| Compound | Space group | Case | Theory | Result |
|---|---|---|---|---|
| Ni2Pd3 | C2/m, no. 12 | element: Ni | r²SCAN, with a core hole | mean Ni 2p3/2 core-level binding energy from core-hole calculations 851.56 eV; largest Ni 2p3/2 core-level shift between any two sites 0.00 eV |
| Mn3Sn2S2 | R-3m, no. 166 | - | DFT-r2SCAN | ΔHf -0.42 eV atom⁻¹ |
| Cs2GeTe3 | C2/m, no. 12 | - | DFT-HSE06 | ΔHf -0.78 eV atom⁻¹ |
| SrPbSeS | P4/mmm, no. 123 | - | r²SCAN+rVV10 | ΔHf -1.56 eV atom⁻¹ |